MoAl5 (#182), (10-10)-oriented surface, 12.7 Å slab; LDA (remark: doubtful: it includes the strain energy of another functional's geometry); surface energy per unit area: 2.22 J m-2
ferroelectric orthorhombic hafnium oxide, neutral vacancy on the Hf sublattice (VHf), periodic cell with 24 atoms; PBE; mean outward NN displacement Δr around the defect: 0.254 Å; greatest distance moved by any host atom: 0.805 Å
LaYSc2O6 (R3), neutral O interstitial, 30-atom cell, from the pure elements; PBEsol; formation energy E_f: 0.35 eV
MgPbSeTe (#160), neutral Se-on-Pb antisite defect (SePb), periodic cell with 28 atoms; HSE06; calculated largest energy gap near the Fermi level: 1.171 eV; calculated E_LUMO − E_HOMO: 1.171 eV
In3AlN4 (Cm); PBE; density: 6.111 g/cm³; nearest-neighbor distance averaged over all atoms: 2.037 Å; length of lattice vector a: 12.70 Å; unit cell dimension b: 3.449 Å; c-axis length: 5.996 Å; β (conventional cell): 117.8 °
ordered Mg0.5Cd0.5Ag (#225), (110)-oriented surface, 7.0 Å slab; PBEsol; surface energy per unit area: 0.95 J m-2
In4TeSeS2 (Cm); SevenNet-l3i5+D3(BJ) (machine-learned potential); lowest q = 0 optical phonon frequency ν_opt (minus sign if imaginary): 33.05 cm⁻¹
ordered Ga0.5Al0.5P (#156), (11-20)-oriented surface, 7.8 Å slab; HSE06@PBE; electron affinity: 3.65 eV
R-Nb2O5 (C2/m), (100) surface, 12.9 Å film; PBE; electron affinity: 4.25 eV; vs expt.: Nb2O5 (phase not stated): electron affinity = 4.25 eV (from conduction band minimum versus vacuum)
ordered Ga0.25Al0.75N (#156), (11-20)-oriented surface, 7.8 Å slab; PBEsol; electron affinity: 3.31 eV
MoSiC2 (#186), N replacing C (NC) (next to 1 Mo and 3 Si), 25% N substitution; RPBE; D(E) averaged from about 0.4 eV below to about 0.4 eV above E_F: 0.506 states/eV per atom
ordered Cd0.5Zn0.5S0.5Se0.5 (#160), (11-20)-oriented surface, 8.1 Å slab; PET-MAD-S 1.6 (machine-learned potential); surface energy per unit area: 0.43 J m-2